Computed values

At the TASK level, Mg2Cd2HgTe5 in C2 shows a calculated widest gap near the Fermi level of 2.234 eV and a calculated gap between filled and empty levels of 2.234 eV.